First-principles data

Rb2TiBr5Cl (No. 107) was studied in r2SCAN+rVV10 shifted to the HSE06 gap, where its n(0) equals 2.02, its electronic part of the relative permittivity (εel) equals 4.07, its n at 589 nm equals 2.19, its long-wavelength birefringence equals 0.036, its birefringence Δn at 589 nm equals 0.053 and its lowest photon energy with direct absorption coefficient α_dir ≥ 1 μm⁻¹ equals 2.70 eV.
Within DFT (r2SCAN), lanthanum nickel hafnium nitride (LaNiHf2N4) (No. 63) is found to have a N(EF) with SOC of 0.24 per eV per atom and an E_coh (SOC) of 6.47 eV per atom.
bcc thallium was studied in DFT (r2SCAN), where its G-modulus equals 6.7 GPa, its Young's modulus equals 18.8 GPa, its lateral contraction ratio ν equals 0.40, its crystallographic density Dx equals 11.3 g/cc, its B equals 32.3 GPa and its universal anisotropy index (5G_V/GR + KV/KR − 6) equals 1.5. Measurements on it find a density of 11.54 g/cm³ (β). Measurements on Tl (P63/mmc) find a Young's modulus of 8.3 GPa and a bulk modulus of 35.9 GPa (300 K). Measurements on Tl (hcp, P63/mmc) find a Poisson's ratio of 0.454. Measurements on Tl (hexagonal, P63/mmc) find a shear modulus of 2.8 GPa.
Within DFT (r2SCAN), Pd6PtZn intermetallic (No. 123) is found to have a density of states at the Fermi level of 1.32 per eV per atom.
NaCuS4O14 (No. 14) was studied in DFT (r2SCAN), where its E_hull equals 16 meV per atom, its E_coh equals 4.12 eV per atom and its crystallographic density Dx equals 2.61 g/cc.
Ca5MgAg6 intermetallic (No. 71) was studied in DFT (r2SCAN), where its density of states at the Fermi level equals 0.59 per eV per atom.
Within r2SCAN+rVV10, PbGeS3 (P21/c) is found to have a second-order elastic constant C46 of -1.7 GPa.
Within DFT (r2SCAN), aluminum protactinium vanadium oxide (AlPaVO6) (No. 149) is found to have an on-site magnetic moment m_Pa of 0.03 μ_B, an on-site magnetic moment m_V of 0.76 μ_B and an on-site magnetic moment m_O of 0.01 μ_B.
C10H12CdN2O8S2 (No. 14) was studied in r2SCAN+rVV10, where its atomic volume equals 10.1 Å^3/atom.
Within r2SCAN+U, cesium sodium vanadium fluoride (Cs2NaVF6) (No. 12) is found to have a net spin moment of 0.20 μB per atom.
Within DFT (r2SCAN), Tl3MnSb2S6 (No. 2) is found to have a formation energy of -0.48 eV per atom.
strontium magnesium platinum oxide (Sr2MgPtO6) (No. 148) was studied in DFT (r2SCAN), where its bare Drude plasma energy equals 1.83 eV, its position of the lowest plasmon resonance equals 11.26 eV, its solar absorptance αs (opaque) equals 78 %, its fraction of daylight transmitted by a 10-nm-thick film equals 87 %, its width of the energy range where the principal components of Re ε differ in sign equals 0.00 eV and its average interband contribution to Im(ε) in the 800–2500 nm range equals 5.1.
Within hybrid DFT (HSE06), copper chromium hafnium sulfide (Cu2Cr3HfS8) (No. 53) is found to have a calculated electronic band gap of 0.00 eV.
Within DFT (r2SCAN), Hf2Pd3Au4 (C2/m) is found to have a formation energy of -0.63 eV per atom.
Within DFT (r2SCAN), Sr2In5Al3 intermetallic (No. 115) is found to have an optical absorption per unit volume of a small spherical particle in water between 400 and 700 nm of 9.7 μm²/μm³ and an optical absorption per unit volume of a small spherical particle in water between 700 and 1350 nm of 4.1 μm²/μm³.
ScGa6 intermetallic (No. 125) was studied in DFT (r2SCAN), where its optical absorption per unit volume of a small spherical particle in water between 400 and 700 nm equals 7.6 μm²/μm³ and its optical absorption per unit volume of a small spherical particle in water between 700 and 1350 nm equals 2.5 μm²/μm³.